DFT results

compound, symmetry, system, method, result
ScIn2N3, Cmc21, "(100) surface, 16.0 Å film", DFT (r2SCAN), VBM depth below vacuum 5.59 eV
Si6Ge5C, #1, -, GFN1-xTB (tight binding), V/N 22.6 Å³ per atom